* RbCuF5 (space group #123): r2SCAN VB1–VB2 splitting in the spin channel of the VBM 0.08 eV
* VCrPt2 (space group Cmmm): r2SCAN enthalpy of formation -0.53 eV/atom
* Li4Ra3P4 (space group #71): HSE06 calculated Eg (direct) 1.05 eV, calculated E_gap with SO coupling 1.04 eV, calculated minimum direct band gap with spin-orbit coupling 1.04 eV
* Tl2Cd3F8 (space group #12): r2SCAN shifted to the HSE06 gap direct optical absorption onset E_onset at 1 μm⁻¹ 4.72 eV, calculated absorption edge offset above Eg 0.42 eV, direct optical absorption onset E_onset at 10 μm⁻¹ 5.25 eV, direct absorption coefficient at 589 nm 0.00 per μm, theoretical maximum power conversion efficiency of a 0.5 μm thick solar cell from direct absorption 0.0 %